Computed values

MgNb$_{3}$O$_{5}$ [P-1, #2] by r2SCAN+U → magnetization M 0.0 Bohr magnetons per atom
CaNb2O4 [Pbcm] by r²SCAN → calculated E$_{P}$ at the smallest direct gap 1.47 eV
ScTeBr [Pmmn, #59], carriers: electrons by PBEsol, with the gap widened to HSE06's → electronic part of the relative permittivity after widening the bandgap to that of HSE06 7.0, static dielectric constant with the band gap corrected to the HSE06 value 17.6
BiMgO$_{3}$ [R3, #146] by r²SCAN → calculated E$_{g}$ (direct) 1.80 eV